formula; space group; case; method; remark; result
orthorhombic CaNi₅AlGa; #63; -; PET-OMat-S (machine-learned potential); -; "shear modulus (Hill average) 29.80 GPa; Young's modulus (Hill average) 81.97 GPa; Poisson's ratio (Hill average) 0.376; longitudinal speed of sound in a polycrystal 4.719 km/s; transverse speed of sound in a polycrystal 2.107 km/s; elastic Debye temperature 298.7 K"
monoclinic Ca₂YRuO₆; #12; -; SevenNet-0 (machine-learned potential); not the ground state; "shear modulus (Hill average) 51.86 GPa; Young's modulus (Hill average) 138.3 GPa; Poisson's ratio (Hill average) 0.333; longitudinal speed of sound in a polycrystal 6.745 km/s; transverse speed of sound in a polycrystal 3.375 km/s; elastic Debye temperature 475.1 K"
rhombohedral V₄W₃; #166; -; MACE-MPA-0 (machine-learned potential); -; "shear modulus (Hill average) 73.17 GPa; Young's modulus (Hill average) 201.4 GPa; elastic constant C11 359.0 GPa; elastic constant C12 212.9 GPa; elastic constant C13 234.0 GPa; elastic constant C33 364.4 GPa"
tetragonal Na₂InAlS₄; #82; -; PET-OMat-S (machine-learned potential); -; "shear modulus (Hill average) 12.38 GPa; Young's modulus (Hill average) 33.02 GPa; elastic constant C11 61.04 GPa; elastic constant C12 26.00 GPa; elastic constant C13 29.36 GPa; elastic constant C33 30.25 GPa"
orthorhombic Mg₂SnSe₄; #36; -; MACE-MPA-0 (machine-learned potential); -; "shear modulus (Hill average) 19.71 GPa; Young's modulus (Hill average) 50.08 GPa; Poisson's ratio (Hill average) 0.271; longitudinal speed of sound in a polycrystal 3.652 km/s; transverse speed of sound in a polycrystal 2.048 km/s; elastic Debye temperature 234.0 K"
HfIr6Sn; P4/mmm; -; PET-OMat-S (machine-learned potential); -; "shear modulus (Hill average) 131.9 GPa; Young's modulus (Hill average) 335.9 GPa; elastic constant C11 375.4 GPa; elastic constant C12 188.4 GPa; elastic constant C13 182.8 GPa; elastic constant C33 361.9 GPa"
rhombohedral Ge₃Sn₆C; #160; -; PET-OMAD-S (machine-learned potential); -; "shear modulus (Hill average) 20.80 GPa; Young's modulus (Hill average) 55.21 GPa; elastic constant C11 80.05 GPa; elastic constant C12 37.10 GPa; elastic constant C13 36.31 GPa; elastic constant C33 101.9 GPa"
monoclinic Ba₂AlGeP; #11; -; SG4; -; "shear modulus (Hill average) 11.32 GPa; Young's modulus (Hill average) 29.23 GPa; Poisson's ratio (Hill average) 0.292; longitudinal speed of sound in a polycrystal 2.994 km/s; transverse speed of sound in a polycrystal 1.624 km/s; elastic Debye temperature 171.1 K"
orthorhombic NaAgF₂; #51; -; SevenNet-0 (machine-learned potential); -; "shear modulus (Hill average) 11.81 GPa; Young's modulus (Hill average) 32.45 GPa; Poisson's ratio (Hill average) 0.374; longitudinal speed of sound in a polycrystal 3.517 km/s; transverse speed of sound in a polycrystal 1.579 km/s; elastic Debye temperature 216.0 K"
orthorhombic Al₅PAs₃Sb; #44; keeping the Ga₅PAs₃Sb lattice; GFN1-xTB (tight binding); -; "shear modulus (Hill average) 24.93 GPa; Young's modulus (Hill average) 61.52 GPa; Poisson's ratio (Hill average) 0.234; longitudinal speed of sound in a polycrystal 4.558 km/s; transverse speed of sound in a polycrystal 2.687 km/s; elastic Debye temperature 304.6 K"
tetragonal LiAgSO₄; #82; -; PBEsol; -; "shear modulus (Hill average) 11.61 GPa; Young's modulus (Hill average) 32.28 GPa; elastic constant C11 65.12 GPa; elastic constant C12 37.10 GPa; elastic constant C13 44.94 GPa"
tetragonal Ca₄SbSe₂Cl; #139; -; MACE-MPA-0 (machine-learned potential); -; "shear modulus (Hill average) 26.45 GPa; Young's modulus (Hill average) 64.61 GPa; elastic constant C11 94.30 GPa; elastic constant C12 15.72 GPa; elastic constant C13 15.08 GPa; elastic constant C33 70.59 GPa"
tetragonal InYTe₂; #123; -; SevenNet-0 (machine-learned potential); -; "shear modulus (Hill average) 14.74 GPa; Young's modulus (Hill average) 39.87 GPa; highest zone-centre vibration of the computed cell 125.7 cm⁻¹; Poisson's ratio (Hill average) 0.353; longitudinal speed of sound in a polycrystal 3.206 km/s; transverse speed of sound in a polycrystal 1.529 km/s"
tetragonal Pd₄FeNi₄; #139; -; SevenNet-0 (machine-learned potential); -; "shear modulus (Hill average) 43.36 GPa; Young's modulus (Hill average) 119.7 GPa; elastic constant C11 250.7 GPa; elastic constant C12 92.93 GPa; elastic constant C13 152.0 GPa; elastic constant C33 196.9 GPa"
MnFe3PdPt5; Pmm2; on the lattice of MnFe3PdNi5; MACE-MPA-0 (machine-learned potential); -; "shear modulus (Hill average) 200.1 GPa; Young's modulus (Hill average) 524.7 GPa; Poisson's ratio (Hill average) 0.311; longitudinal speed of sound in a polycrystal 6.338 km/s; transverse speed of sound in a polycrystal 3.318 km/s; elastic Debye temperature 483.8 K"
cubic TiRhCoCd; #216; -; PET-OMat-S (machine-learned potential); -; "shear modulus (Hill average) 53.10 GPa; Young's modulus (Hill average) 144.0 GPa; highest zone-centre vibration of the computed cell 254.5 cm⁻¹; Poisson's ratio (Hill average) 0.356; longitudinal speed of sound in a polycrystal 5.131 km/s; transverse speed of sound in a polycrystal 2.426 km/s"
rhombohedral BiVF₆; #148; -; SevenNet-l3i5 (machine-learned potential); -; "shear modulus (Hill average) 10.10 GPa; Young's modulus (Hill average) 19.96 GPa; elastic constant C11 19.51 GPa; elastic constant C12 -10.79 GPa; elastic constant C13 6.05 GPa; elastic constant C33 36.84 GPa"
CoP2O6; P-31m; on the lattice of CoAs2O6; SevenNet-l3i5 (machine-learned potential); -; "shear modulus (Hill average) 39.79 GPa; Young's modulus (Hill average) 101.3 GPa; elastic constant C11 185.8 GPa; elastic constant C12 108.9 GPa; elastic constant C13 -4.90 GPa; elastic constant C33 140.3 GPa"
rhombohedral Al₄Si₃GeO₁₄; #166; -; MACE-MPA-0 (machine-learned potential); -; "shear modulus (Hill average) 138.3 GPa; Young's modulus (Hill average) 348.0 GPa; elastic constant C11 502.9 GPa; elastic constant C12 228.7 GPa; elastic constant C13 137.0 GPa; elastic constant C33 281.2 GPa"
orthorhombic Y₂Co₂In; #71; -; PET-OMat-S (machine-learned potential); -; "shear modulus (Hill average) 31.19 GPa; Young's modulus (Hill average) 83.37 GPa; Poisson's ratio (Hill average) 0.336; longitudinal speed of sound in a polycrystal 4.308 km/s; transverse speed of sound in a polycrystal 2.139 km/s; elastic Debye temperature 263.3 K"
monoclinic Ir₂Co₂RhAl₅; #12; -; PET-OMat-S (machine-learned potential); -; "shear modulus (Hill average) 89.07 GPa; Young's modulus (Hill average) 231.9 GPa; Poisson's ratio (Hill average) 0.302; longitudinal speed of sound in a polycrystal 5.747 km/s; transverse speed of sound in a polycrystal 3.061 km/s; elastic Debye temperature 433.8 K"
tetragonal InAlB₂Sb₄; #121; -; MACE-MPA-0 (machine-learned potential); doubtful: it relaxed to a cell whose proportions differ from the given one's by over 8%; "shear modulus (Hill average) 20.17 GPa; Young's modulus (Hill average) 54.59 GPa; elastic constant C11 73.48 GPa; elastic constant C12 44.85 GPa; elastic constant C13 61.08 GPa; elastic constant C33 105.3 GPa"
monoclinic SrCa₃SiGe; #8; -; MACE-MPA-0+D3(BJ) (machine-learned potential); -; "shear modulus (Hill average) 22.53 GPa; Young's modulus (Hill average) 56.57 GPa; highest zone-centre vibration of the computed cell 262.0 cm⁻¹; energy relative to the Pm order 0.397 meV/atom; Poisson's ratio (Hill average) 0.256; longitudinal speed of sound in a polycrystal 4.716 km/s"
cubic SrMnAl₃; #221; -; PBEsol; -; "shear modulus (Hill average) 43.51 GPa; Young's modulus (Hill average) 109.4 GPa; elastic constant C11 214.0 GPa; elastic constant C12 5.70 GPa; elastic constant C44 22.01 GPa; highest zone-centre vibration of the computed cell 460.5 cm⁻¹"